Task: estimate the HSE06 result for MgCdSi2As4 (space group I-4).
Answer: calculated band gap 1.91 eV

Task: estimate the AM05 result for Sc<sub>3</sub>Zn<sub>2</sub>Ge (space group P-3m1).
Answer: calculated band gap 0.00 eV

Task: estimate the HSE06 result for HgCP<sub>2</sub> (space group P2<sub>1</sub>/c).
Answer: calculated band gap 1.15 eV

Q: What does HSE06 give for Al<sub>2</sub>B<sub>2</sub>P<sub>3</sub>As (space group P3m1)?
A: The calculated band gap is 0.68 eV.

Q: What does AM05 give for YRu2P2 (space group I4/mmm)?
A: The calculated band gap is 0.00 eV.

Q: What does HSE06 give for SrCa<sub>3</sub>Ag<sub>8</sub> (space group Cm)?
A: The calculated band gap is 0.00 eV.

Q: What does WC give for Sn<sub>3</sub>Pb<sub>3</sub>Si<sub>2</sub> (space group P3m1)?
A: The calculated band gap is 0.00 eV.

Task: estimate the LDA+SOC result for BeZnSe2 (space group P-4m2) (+2% uniaxial strain along [001]).
Answer: calculated band gap 1.96 eV